Simulation summary

ωB97X-D3(BJ) predicts that the oxidative addition [Rh(Me-amd)(CO)2] + CH3OH → [RhH(Me-amd)(CH3O)(CO)2] in the gas phase (Me-amd: N,N'-dimethylacetamidinate) (remark: a species has a lower, rearranged form) has a Hirshfeld charge on the Rh in the product of 0.42 e.